Calculated properties

compound  case  method  remark  stable defect charge state q from VBM to CBM of Si [e]
regular Si atom (as a self-trapping site) near the interface of HfO2/SiO2 on Si(110)  0.9 Å into the amorphous SiO2 from interface 2, the first interface of SiO2 with HfO2, at a site bonded to 4 O  r2SCAN  one site in one model; shallow levels aren't counted  0.00
P on Si's site near the interface of SiO2 on Si(001) (model 3)  3.4 Å from interface 1 on the Si side  TASK  one site in one model; shallow levels aren't counted  1
V_N near the Si$_2$N$_2$O/Si(001) interface  layer: amorphous Si$_2$N$_2$O, distance from interface 1: 0.4 Å, bonded atoms: 3 Si  HISS  one site in one model; shallow levels aren't counted  1
B_Si in the vicinity of the HfO$_2$/Si(001) interface  at a depth of 8.6 Å in Si, measured from interface 1 between its upper (001) face and HfO$_2$  r2SCAN  one site in one model; shallow levels aren't counted  -1